r2SCAN with spin–orbit coupling run on Ni15PtGe4 (P4/mmm) finished: orbital contribution to the Pt magnetic moment with spins oriented along the c axis = 0.140 μ_B